Task: estimate the r2SCAN+rVV10 result for the reaction Hf(NMe2)4 → Hf(NMe2)3* + NMe2* (Hf(NMe2)4 = tetrakis(dimethylamido)hafnium) on bare β-Mo2N(001) (1.44 nm² cell) (remark: its electronic state is in doubt; r2SCAN+rVV10's magnetism here may be an artefact; the saddle may be that of another motion; the slab has a lower form).
Answer: Hf-N distance at the transition state (a bond that the reaction breaks) 3.47 Å and lower bound on the transition state's imaginary frequency 145 cm-1

Task: estimate the r2SCAN+rVV10 result for the reaction HfCp(NMe2)3 → Hf(C5H5)(NMe2)2* + NMe2* (HfCp(NMe2)3 = (cyclopentadienyl)tris(dimethylamido)hafnium) on clean TiC(100) surface (1.21 nm² cell) (remark: crowded by its periodic images; the saddle covers only part of the step; the saddle may be that of another motion).
Answer: Hf-N distance at the transition state (a bond that the reaction breaks) 3.84 Å, lower bound on the transition state's imaginary frequency 288 cm-1 and zero-point correction to the transition-state energy (relative to the separated reactants) 0.11 eV